Computed values

| Crystal | Theory | Remark | Result |
|---|---|---|---|
| amorphous Ga52Ge28W20 oxide | r2SCAN | a learned potential made the glass | static relative permittivity 8.99 |
| melt-quenched amorphous Nb14.5Ti14.5Si1.9O69.1 | r2SCAN with HSE06's shift | a learned potential made the glass | calculated optical gap E_opt from Tauc extrapolation 4.17 eV; n(633 nm) 2.247 |
| amorphous Fe73B15Ti12 | r2SCAN | a learned potential made the glass | density 7.000 g/cm³; mean coordination number (MCN) 12.3; mean bond length ⟨d⟩ 2.538 Å; ΔEf -0.00743 eV atom⁻¹ |
| melt-quenched amorphous (Zr0.7Ti0.3)O2 | r2SCAN+rVV10 | a learned potential made the glass | density 5.095 g/cm³; Young's modulus 144 GPa; mean number of nearest neighbours around a cation 6.35; mean bond length ⟨d⟩ 2.084 Å; ΔEf -3.56 eV atom⁻¹ |
| melt-quenched amorphous arsenic-selenium (31 at.% As and 69 at.% Se) | r2SCAN+rVV10 | a learned potential made the glass | density 4.392 g/cm³; Young's modulus 14.9 GPa; mean coordination number (MCN) 2.32; mean bond length ⟨d⟩ 2.414 Å; ΔEf -0.00563 eV atom⁻¹ |
| melt-quenched amorphous gallium-arsenic-tellurium-selenium (10 at.% Ga, 40 at.% As, 17.5 at.% Te and 32.5 at.% Se) | r2SCAN+D3 | a learned potential made the glass | formation energy E_f -0.0868 eV atom⁻¹ |
| amorphous Ge21Te29S25Se25 | r2SCAN with HSE06's shift | a learned potential made the glass; this method failed a lab check: Tauc gap, between like materials | calculated optical gap E_opt from Tauc extrapolation 1.26 eV |
| amorphous Sb26Ge18S56 | r2SCAN | a learned potential made the glass | static relative permittivity 14.9 |
| melt-quenched amorphous Zn30.4Si13O56.5 | r2SCAN with HSE06's shift | a learned potential made the glass | n(633 nm) 1.781 |
| amorphous Si26Ag16S58 | r2SCAN+rVV10 | a learned potential made the glass | density 3.203 g/cm³; Young's modulus 30.7 GPa; mean coordination number (MCN) 3.25; mean bond length ⟨d⟩ 2.335 Å; ΔEf -0.485 eV atom⁻¹ |
| amorphous nickel-tungsten-tantalum-boron (50 at.% Ni, 10 at.% W, 6 at.% Ta and 34 at.% B) | r2SCAN | a learned potential made the glass | density 10.42 g/cm³; mean coordination number (MCN) 11.4; mean bond length ⟨d⟩ 2.394 Å; ΔEf -0.149 eV atom⁻¹ |
| melt-quenched amorphous silicon-antimony-tellurium-selenium (26 at.% Si, 5 at.% Sb, 51 at.% Te and 18 at.% Se) | r2SCAN with HSE06's shift | a learned potential made the glass; this method failed a lab check: Tauc gap, between like materials | calculated optical gap E_opt from Tauc extrapolation 1.31 eV |
| melt-quenched amorphous Nb13.7Te17.4O68.9 | r2SCAN+rVV10 | a learned potential made the glass | density 5.144 g/cm³; Young's modulus 61.7 GPa; mean number of nearest neighbours around a cation 4.87; mean bond length ⟨d⟩ 1.969 Å; ΔEf -1.93 eV atom⁻¹ |
| melt-quenched amorphous Si30Al8O42.2N19.8 | r2SCAN | a learned potential made the glass | static relative permittivity 6.38 |
| melt-quenched amorphous Si20.2Al7.3B5.5Ca3.7O63.3 | r2SCAN+rVV10 | a learned potential made the glass | density 2.438 g/cm³; Young's modulus 61.9 GPa; mean number of nearest neighbours around a cation 4.13; mean bond length ⟨d⟩ 1.753 Å; ΔEf -2.98 eV atom⁻¹ |
| melt-quenched amorphous germanium-arsenic-tellurium-selenium (10 at.% Ge, 5 at.% As, 40 at.% Te and 45 at.% Se) | r2SCAN+rVV10 | a learned potential made the glass | density 4.940 g/cm³; Young's modulus 17.1 GPa; mean coordination number (MCN) 2.34; mean bond length ⟨d⟩ 2.555 Å; ΔEf 0.00216 eV atom⁻¹ |